Simulation summary

We ran r2SCAN+rVV10 with HSE06 band edges on the S self-interstitial (S_i) in ordered CdTe0.75S0.25 [Pmm2, No. 25] (defect formation energy minimized over growth conditions) and found that its formation energy ΔEf with the Fermi level at the center of the bandgap is 1.42 eV.

We ran HSE on a Li atom occupying a Si lattice site (LiSi) in zincblende SiC and found that its emission FWHM at 300 K for hole capture in charge state -1 is 0.40 eV.

We ran r2SCAN with HSE06 band edges on F on O's site in Na2Ta4O11 [R-3c] (site 36f at 0.03 0.28 0.53, in the growth that favours it most) (remark: further charges may be stable) and found that its formation energy ΔEf with the Fermi level at the center of the bandgap is -1.29 eV.

We ran HSE on the Ca–vacancy complex (CaGa–VGa) in GaN (remark: Ca_Ga–v_Ga can rearrange into a lower defect) and found that its metastable (-3/-2) defect level above the top of the valence band is 2.06 eV and its metastable (-3/-2) defect level below the bottom of the conduction band is 1.14 eV.

When a (110)-oriented surface of columbite NiNb2O6 (O termination above O and NiNb) is calculated with r2SCAN+U, the Δz of surface O (positive away from the slab center) is 0.06 angstrom.

When a small electron polaron in defect chalcopyrite ZnGa2Te4 [I-4, No. 82] is calculated with r2SCAN+rVV10 (remark: no self-trapped carrier was found), the E_trap is 0.00 eV.

We ran r2SCAN+rVV10 with HSE06 band edges on a Ga-on-Te antisite defect (GaTe) in Ga2Te3 [Cc, No. 9] (4a site at (0.13, 0.42, 0.36)) (remark: further charges may be stable) and found that its (-1/+1) defect level above the top of the valence band is 0.58 eV, its (-1/+1) defect level below the bottom of the conduction band is 0.77 eV, its (-3/-1) defect level above the top of the valence band is 1.34 eV and its (-3/-1) defect level below the bottom of the conduction band is 0.01 eV.

We ran r2SCAN+rVV10 on Ba2RuIrSi2 [P-4m2] and found that its saturation magnetisation μ_0M_s is 0.048 T and its electron spin polarisation at εF is 46 %.